Computed values

HSE06+D3(BJ) gives Sr₃Bi₂Se₄Te₂ (R3̄m, #166) a computed energy band gap of 1.07 eV.